BaSe4TiZn [P4/nbm, No. 125], (101)-oriented surface, 9.6-Å-thick slab by mBEEF -> ionization potential (IP) 5.60 eV
Sb3Sc4Se [Pmm2, No. 25], Te substitutional on Se, 1 out of 4 by rMS-RPBEl -> DOS near EF (about ±0.4 eV) 0.376 states/eV per atom
fergusonite samarium niobate by DFT-PBEsol -> magnetic moment per atom 0.83 μ_B/atom
pyrite platinum pernitride, Mn substitutional on Pt, 1 out of 16 by DFT (r2SCAN) -> lattice parameter a 4.814 angstrom, ⟨d⟩ from the doped site to its 6 NNs 2.057 angstrom, volumetric strain based on volume per atom -0.376 %
Au3In3Sn2 [Pmm2, No. 25], (110)-oriented surface, 9.5-Å-thick slab by WC (remark: doubtful: it includes the strain energy of another functional's geometry) -> surface energy γ 0.63 J/m^2
MgCoO3 [R-3], (0001) surface, 18.0 Å film by DFT-PBEsol -> highest spin moment of any atom 0.746 μB
ClH2O2Yb [P21/m, No. 11], (010)-oriented surface, 7.0-Å-thick slab by rev-vdW-DF2 (remark: doubtful: it includes the strain energy of another functional's geometry) -> surface energy γ 0.71 J/m^2
zinc gallate spinel, Hf substitutional on Zn, 25% Hf substitution by DFT (r2SCAN) -> lattice parameter a 8.495 angstrom, ⟨d⟩ from the doped site to its 4 NNs 1.973 angstrom, volumetric strain based on volume per atom 6.147 %
L21 AlNbRu2, Ca substitutional on Nb, 1 out of 8 by hybrid DFT (HSE06) -> substitution energy 4.30 eV
Ga3Al3P5As [P2], Sn substituting for Al (next to 1 As and 3 P), 1 in 6 by DFT (LDA) (remark: doubtful: it includes the strain energy of another functional's geometry) -> substitution energy 1.95 eV
Ca3FeN3 [Cmcm, No. 63], (010)-oriented surface, 9.9-Å-thick slab by DFT (r2SCAN) -> highest spin moment of any atom 2.313 μB
BGa2Mg3Ru3 [P-62m, No. 189], neutral Mg-on-Ru antisite, 27-site supercell by rMS-RPBEl -> DOS near EF (about ±0.4 eV) 0.365 states/eV per atom
As2Be2Ge2PSb [C2, No. 5] by hybrid DFT (HSE06) -> directionally averaged hole effective mass (harmonic mean) 0.183 m0, energy of mixing ΔE_mix (reference states: Be2Ge2PAs3 and Be2Ge2PSb3, both in space group C2) 12.11 meV atom⁻¹
NiSi3Zr2 [Fmmm, No. 69] by r2SCAN+rVV10 -> DOS near EF (about ±0.4 eV) 0.259 states/eV per atom
IK2O6Y [Fm-3m, No. 225], (110)-oriented surface, 5.8-Å-thick slab by r2SCAN+D3(BJ) -> ionization potential (IP) 5.95 eV
Cs4PdPtTe4 [C2/m, No. 12] by DFT (r2SCAN) -> directionally averaged hole effective mass (harmonic mean) 1.226 m0, energy of mixing ΔE_mix (reference states: Cs2PdTe2 and Cs2PtTe2, both in space group Immm) 1.915 meV atom⁻¹